DFT results

Decohesion at a (100) layer of beryllium atoms substituting for copper in Cu (Fm-3m) (3.92 Be per nm² or 1 per 4 primitive cells of the plane, neutral cell, cut between atomic planes 1.79 Å apart) was studied in r2SCAN meta-GGA (remark: not checked against measurements), where its rigid ΔW_sep per Be atom (doped minus pure crystal) equals 0.17 eV, its ideal cleavage strength (rigid separation) equals 23.9 GPa and its relative change in maximum cleavage stress compared with the pristine crystal equals 1.5 %.

Within transition-state theory on HSE06-D3(BJ)//r2SCAN+rVV10 with a ωB97M-V cluster correction, the reaction O-SiMe2(OMe)* + H2O → O-SiMe2(OH)* + MeOH (co-reactant's ligand exchange; following O-H* + SiMe2(OMe)2 → O-SiMe2(OMe)* + MeOH; the grafted Si is bonded to one O of the surface) on (101)-oriented alpha-cristobalite SiO2 with a silanol number of 4.9 OH/nm2 (all single silanols) (1.63 nm² cell) (remark: r2SCAN+rVV10 missed its lab check on barriers; a higher saddle may lie on the way) is found to have a log10 of the number of barrier crossings per second per free site from the gas at 1 Torr and 100 °C of -8.2, a log10 of the number of barrier crossings per second per free site from the gas at 1 Torr and 200 °C of -6.3, a log10 of the number of barrier crossings per second per free site from the gas at 1 Torr and 300 °C of -5.0, a log10 of the number of barrier crossings per second per free site from the gas at 1 Torr and 400 °C of -4.1, a log10 of the rate constant (s⁻¹) for reaction from the adsorbed state at 100 °C of -7.0 and a log10 of the rate constant (s⁻¹) for reaction from the adsorbed state at 200 °C of -3.1.

The (Nb_Zr + F_i) complex in baddeleyite (ZrO2) (charge +1, spin 1/2, about C1 symmetry, nucleus: F with 2 O at 2.11 to 2.36 Å and 3 Zr at 2.25 to 2.44 Å, part of the defect, 2.11 Å from the atom with the most spin) was studied in HSE06 hybrid DFT (remark: a lower, rearranged state exists; in a test radical the isotropic part was over 25% off the all-electron value), where its ¹⁹F isotropic hyperfine interaction A_iso equals 313 MHz and its anisotropic hf coupling A_aniso of ¹⁹F (A∥ = A_iso + 2A_aniso) equals 176 MHz.

The 11 O atoms (those within 4 Å of the defect) at an O vacancy (charge 0; the missing O was bonded to 4 In; nearest metals In at 1.8 Å, In at 1.9 Å, In at 2.2 Å, In at 2.9 Å and In at 3.5 Å) in amorphous In2O3 was studied in r2SCAN meta-GGA (remark: not checked against measurements; a learned potential made the glass; it may ionize in a larger cell), where its mean O 1s binding energy shift in the initial-state approximation, relative to the same atoms without the defect equals 0.06 eV.

Within HSE06-D3//r2SCAN+rVV10, O2 adsorbed on a diamond (111) slab with each outermost C capped by one H (coverage 1.14 per nm², intact) (remark: not checked against measurements; the gap nearly closes, so it's sensitive to the cell and method) is found to have an adsorption energy, negative when adsorption is favourable of -0.08 eV.

One impact of a neutral 50 eV Ar atom on clean Si0.5Ge0.5(100)-p(2×2) surface with buckled dimers (incident at 30° from the normal, on a line that passes 1.60 Å from Ge 1.5 Å below the top and 0.75 Å from Ge 2.9 Å below the top, slab at 0 K, depths below the host's highest atom, negative above it) was studied in r2SCAN molecular dynamics (remark: one trajectory, not a mean), where its r(projectile–nearest atom) at t = 0.8 fs equals 3.80 Å, its r(projectile–nearest atom) at t = 5 fs equals 3.39 Å, its r(projectile–nearest atom) at t = 9.2 fs equals 3.07 Å, its r(projectile–nearest atom) at t = 13.4 fs equals 2.70 Å, its r(projectile–nearest atom) at t = 17.7 fs equals 2.22 Å and its r(projectile–nearest atom) at t = 22 fs equals 1.88 Å.

a free-standing (010) film of 2 cation layers cut from polar orthorhombic (Pca21) HfO2 (polar axis c, in-plane lattice relaxed, with areas as cut, bare) was studied in one-shot HSE06 on r2SCAN+rVV10 orbitals and geometries (remark: not checked against measurements; the film left that phase as it relaxed, and what it became depends on the search; the k-mesh can miss a band edge), where its average ionization potential of the two surfaces equals 9.54 eV, its electron affinity χ (two-surface average) equals 2.63 eV and its calculated Eg (counting any surface states) equals 6.91 eV.

Within r2SCAN+rVV10//rev-vdW-DF2, Ir(hfac)(CO)2 adsorbed on Ir(111) precovered with 1.2 hfac per nm² (1.61 nm² cell, hfac: hexafluoroacetylacetonate) (remark: the same calculation in rev-vdW-DF2 missed its lab check on clean surfaces) is found to have a surface binding energy of the adsorbate, Eb (negative if bound) of -3.51 eV and a ΔΔE_ads vs. clean surface (positive = weaker binding) of 0.10 eV.

The band of the umbrella of GeH3 bonded to Si (2 modes per cell) at the reacting site after the step Ge2H6(g) → GeH3* + GeH3* (at two top atoms that face each other across a trough (bare Si and bare Si)) on otherwise H-terminated Si(110) (1.3 nm² cell) was studied in rev-vdW-DF2 (remark: the product may have lower forms), where its harmonic vibrational frequency (intensity-weighted average) equals 747 cm-1.

the reaction iPr-amd* → CH3CH(CH3)NC(CH2)NCH(CH3)CH3* + H* on Al/Cu-terminated η2-CuAl(001) (axes b < c < a) (iPr-amd: N,N'-diisopropylacetamidinate) was studied in rev-vdW-DF2 (remark: this method missed its lab check), where its reaction barrier measured from the adsorbed reactant equals 1.44 eV.

rutile GeO2:Nb (P42/mnm) with Nb_Ge on 4.17% of Ge sites, 1.5×10²¹ cm⁻³ (periodic array of neutral dopants, at the undoped r2SCAN lattice, no spin-orbit coupling) was studied in LAK on r2SCAN geometries (remark: not checked against measurements), where its ratio of doped to pristine conduction band velocity where EF would lie with one electron per dopant, corrected for the array's zone folding equals 0.90, its Bloch character of the unfolded conduction band at the filling level for one electron per dopant atom equals 87 %, its Nb-projected weight of the conduction band at the EF expected for one electron per dopant equals 4.0 % and its conduction-band character from the original atom on the dopant site before substitution, at the one-electron-per-dopant Fermi level equals 2.4 %.

Within TASK, Si3N4/GaN(1-100) interface with a nearby nitrogen vacancy (3.5 Å into the amorphous Si3N4 from interface 2, at a site bonded to 3 Si) (remark: one site in one model; shallow levels aren't counted; the defect moves or rebonds away from this site) is found to have an equilibrium charge state with EF = E_VBM of GaN of 1 e and a favored charge state under n-type-limit conditions, EF = EC of GaN of -1 e.

Within r2SCAN+rVV10, an O vacancy near the a-Al2O3/monolayer-WSe2 interface (3.8 Å into the amorphous Al2O3 from interface 2, at a site bonded to 3 Al, Fermi level at the VBM of monolayer WSe2, against O2 molecules) (remark: one site in one model; not checked against measurements) is found to have an E_form(q = +1) of 5.26 eV.

Gd-doped polar orthorhombic ZrO2 (Pca2₁) with Gd on 12.5% of cation sites and charge-compensating vacancies on 3.12% of O sites ((001) film at +2% biaxial strain, one quasi-random Zr28Gd4O62 cell, single domain, axis 1 the long one and 3 along the polarization as counted from fluorite) was studied in r2SCAN+rVV10 (remark: a more distorted form of the stress-free polar phase is lower), where its clamped-ion e33 equals 0.50 C m⁻², its ionic contribution to the piezoelectric coefficient e33 equals -2.33 C m⁻² and its frozen-ion elastic constant C33 equals 386 GPa.

A Pd_Al center in Al7BN8 (Cm) (an ordered alloy, on the 4b site with 4 N neighbours at a mean 1.90 Å) was studied in HSE06 hybrid DFT, where its dNN(Pd–N) at q = +3 equals 2.02 Å, its off-centre displacement of the Pd atom at charge +3 equals 0.33 Å, its dNN(Pd–N) at q = +2 equals 2.07 Å, its off-centre displacement of the Pd atom at charge +2 equals 0.34 Å, its dNN(Pd–N) at q = 0 equals 2.03 Å and its off-centre displacement of the Pd atom at charge 0 equals 0.33 Å.

Within r2SCAN meta-GGA, a Zn atom (bonded to 4 O; 3.29 Å from the defect) (the higher in coupling of 2 such) at an O vacancy with one H 2.0 Å away (charge -1; as H on metal; the missing O was bonded to 1 In and 3 Zn; the metals nearest to the vacant site are In at 1.6 Å, Zn at 1.9 Å, Zn at 2.1 Å, Zn at 2.6 Å and Zn at 3.3 Å) in amorphous In-Zn mixed oxide with a molar In-to-Zn ratio of 1:1 (remark: such values missed their lab check; a learned potential made the glass; it may ionize in a larger cell; metals trap two of the electrons, and in HSE06 such forms are almost never as stable as charge +1) is found to have a zinc-67 quadrupolar coupling C_Q of 34.1 MHz and a quadrupolar asymmetry parameter ηQ of 0.69.

A Zn atom (neighbours O at 1.97, 1.99, 2.05, 2.09 and 2.43 Å; nearest metal In at 2.91 Å; 3.1 Å from the defect) at an O vacancy (charge +2; the missing O was bonded to 2 In and 1 Zn; nearest metals Zn at 1.5 Å, In at 2.1 Å, Zn at 2.7 Å, In at 2.9 Å and Zn at 3.1 Å) in amorphous In-Zn oxide (In:Zn = 2:1) was studied in r2SCAN meta-GGA (remark: such values missed their lab check; a learned potential made the glass; the sign means little, as η is near 1), where its zinc-67 quadrupolar coupling C_Q equals -15.2 MHz and its quadrupolar asymmetry parameter ηQ equals 0.92.

Within ωB97M-V/SMD//B3LYP-D4 with no outer waters, the displacement of 3 H2O from aqueous [Ga(H2O)6]³⁺ by one C4H13N3 to form [Ga(C4H13N3)(H2O)3]³⁺ (ligand, in any protonation state: diethylenetriamine) (remark: this method missed its lab check; the method's mean absolute error on like measurements is 9.3 log units) is found to have a base-10 logarithm of the binding constant K at 25 °C of 27.5 and a ΔrG° at 25 °C of -156.9 kJ/mol.

an m-Hf0.5Zr0.5O2 (001) slab in vacuum (P21/c, 6 cation layers) (Hf and Zr in alternate planes, 2×1 cell, bare, doped with 2 Y for Hf and 1 O vacancy per 53 Å² cell, dopants in the second cation layer at the face with the lower vacuum level before doping) was studied in PBEsol on r2SCAN+rVV10 geometries (remark: the same calculation in r2SCAN+rVV10 missed its lab check), where its segregation energy relative to the middle of the film (negative = favorable) equals -0.121 eV per Y.

A Ta_Cd center in zinc-blende CdTe (F-43m) (charge +3) was studied in r2SCAN meta-GGA, where its average Bader charge of 4 Te atoms 2.6 Å from the defect center equals -0.64 e and its average Bader charge of 11 Cd atoms 4.8 Å from the defect center equals 0.60 e.

Sb_Nb at the 1/2⟨111⟩ screw dislocation in Nb (Im-3m) (Burgers vector 1/2⟨111⟩, line along ⟨111⟩, one defect per 8.5 Å of line) was studied in r2SCAN on PBEsol geometries (remark: this method missed its lab check in other metals; only the best place tried, as it's hardly bound or is repelled), where its defect–dislocation interaction energy, with attraction counted as positive equals -0.01 eV.

The (Be_Ga + Fe_Ga) complex in wurtzite GaN (charge 0, spin 3, about C1 symmetry, nucleus: Ga with 4 N at 1.93 to 1.95 Å, 3.16 Å from the atom with the most spin) was studied in r2SCAN on HSE06 geometries (remark: a state with opposed spins is lower; not HSE06's ground state; the isotropic part lacks core polarization; in a test radical the isotropic part was over 25% off the all-electron value), where its ⁶⁹Ga isotropic hyperfine coupling equals -10.3 MHz and its anisotropic part (A∥ − a_iso)/2 of the ⁶⁹Ga hyperfine interaction equals 0.79 MHz.

A C atom (bonded to O and Co, and to N of the surface; one of 2 alike) of intact adsorbed dicobalt hexacarbonyl tert-butylacetylene on pristine β-Si3N4(0001) (coverage 0.67 per nm²) was studied in r2SCAN on r2SCAN+rVV10 geometries (remark: the surface is metastable, as it has a lower form; partly dissociated, with a bond stretched by over 18%; at best metastable, as a reacted form is lower; a bond of the surface opens), where its net Bader charge of the carbon atom in the ground state equals 1.28 e and its range of initial-state C 1s core-level shifts among like atoms (max − min) equals 0.34 eV.

a substrate-free film with 12 layers of cations cut parallel to (010) from a theta-phase Al2O3 crystal (C2/m) (indexed on a 11.8 × 2.9 × 5.6 Å cell, bare) was studied in one-shot HSE06 on r2SCAN+rVV10 orbitals and geometries (remark: not checked against measurements; the k-mesh can miss a band edge), where its average ionization potential of the two surfaces equals 8.13 eV, its electron affinity χ (two-surface average) equals 3.35 eV and its calculated Eg (counting any surface states) equals 4.77 eV.

CHOH on Ru(10-15) with 1.2 dmpd nm⁻² preadsorbed (1.69 nm² cell, dmpd: 2,4-dimethylpentadienyl) was studied in rev-vdW-DF2, where its shortest C-Ru distance (adsorbate C, surface Ru) equals 2.03 Å, its intramolecular C–H bond length of the adsorbed species equals 1.11 Å, its intramolecular C–O bond length of the adsorbed species equals 1.39 Å and its intramolecular O–H bond length of the adsorbed species equals 0.99 Å.

Within LAK on r2SCAN geometries, an O atom (bonded to 2 Ga and 1 Zn; 2.93 Å from the defect) at an O vacancy (charge +2; the missing O was bonded to 2 Ga and 1 Zn; nearest metals Zn at 2.1 Å, Ga at 2.3 Å, Ga at 2.9 Å, Ga at 3.0 Å and Zn at 3.7 Å) in amorphous indium gallium zinc oxide with an atomic ratio of In:Ga:Zn = 1:2:1 (remark: such values missed their lab check; a learned potential made the glass) is found to have a C_Q(¹⁷O) of 4.88 MHz.

An O atom (of a hydroxyl; neighbours Ga at 1.91 Å (which has 4 O), Zn at 1.98 Å (4 O), Zn at 2.24 Å (5 O); H at 1.005 Å; 1.01 Å from the defect) at an O vacancy holding two H (charge +2; as one H on metal and a hydroxyl; the missing O was bonded to 3 Ga; nearest metals Ga at 1.8 Å, Ga at 1.8 Å, Ga at 2.5 Å, Ga at 3.3 Å and Ga at 3.4 Å) in amorphous Ga-Zn mixed oxide with a molar Ga-to-Zn ratio of 5:1 was studied in LAK ΔSCF on r2SCAN geometries (remark: a learned potential made the glass; without the cell's charged background, about 0.2 eV higher per unit of positive charge), where its O 1s XPS binding energy shift vs. the mean over O atoms in the defect-free film equals 1.40 eV.

cubic SrTiO3 (Pm-3m) doped with Hf on 12.5% of the Ti sites (2.1×10²¹ cm⁻³) (periodic array of neutral dopants, at the undoped r2SCAN lattice) was studied in r2SCAN meta-GGA (remark: not checked against measurements; forms that distort the whole host were lower), where its mean linear strain ε_lin if the fixed-cell constraint were released equals 0.668 %, its fractional lattice constant change divided by dopant number density equals 3.19 Å3 and its calculated change in Eg due only to the lattice strain from the dopants equals -0.045 eV.

Within r2SCAN ΔSCF on r2SCAN+rVV10 geometries, a surface W atom (bonded to 10 W, and to C and O of the adsorbate; 0.1 Å above the adsorbate-free surface's top heavy atom; one of 6 alike) beside the adsorbed product of the step CCTBA → CO* + C11H10Co2O5* (CCTBA dissociates at its Co-C bond) on bare W(110) (coverage 0.88 per nm²) (remark: its lab check passed, but had no case like this; the product may have lower forms) is found to have an EB(W 4f7/2) (EF = 0, calibrated to one experimental line) of 31.32 eV, a W 4f7/2 binding energy shift relative to the substrate peak of -0.07 eV, a W 4f7/2 CLS in the initial-state approximation, relative to the substrate peak of 0.06 eV and a final-state contribution to the W 4f7/2 core-level shift relative to the substrate peak of -0.13 eV.

Within LAK on r2SCAN+rVV10 geometries, Ti-doped 2H-MoS2 (P63/mmc) with 2% of Mo sites substituted (3.7×10²⁰ cm⁻³) (bulk layered crystal, periodic array of neutral dopants, at the undoped r2SCAN+rVV10 lattice, no spin-orbit coupling) (remark: not checked against measurements; its carriers just fill a band of the ordered array, and might be free in a random alloy) is found to have a dopant-induced VB edge shift (host-core reference) of 0.106 eV, an unfolded weight at the valence band edge Ev of 86 %, a fraction of the valence band edge state on titanium of 3.9 %, a ΔE_CBM (doped minus undoped, host cores aligned) of 0.028 eV, a Bloch spectral weight of the CB edge of 97 % and a proportion of the CBM wavefunction residing on Ti of 0.2 %.

Within PBEsol on r2SCAN geometries, Be migration by the vacancy mechanism in TiSi2 (Cmcm) (on Si's site, paired with a vacancy of Si, axes a < c < b, rich limits set by the pure elements or spontaneous vacancies, ignoring other compounds) (remark: the same calculation in r2SCAN missed its lab check; diffusion in real samples may be far faster) is found to have a diffusion activation energy at the equilibrium vacancy concentration under Ti-rich conditions of 1.31 eV and a diffusion activation energy at the equilibrium vacancy concentration under Si-rich conditions of 2.32 eV.

Within ωB97M-V/C-PCM//B3LYP-D4, Si–N bond cleavage by H3PO4 at SiF2-NH in the SiF2NH(SiH2NH)3 ring (silicon nitride cluster model) in aqueous solution (3 further explicit waters, etchant at 1 mol/L, an alternative to the lowest path found, associative path) (remark: this method missed its lab check; ωB97M-V's Si-N barriers are far below those from measured etch rates) is found to have a free energy of activation ΔG_act (25 °C, max. rise from reactants or any prior minimum) of 46.0 kJ/mol.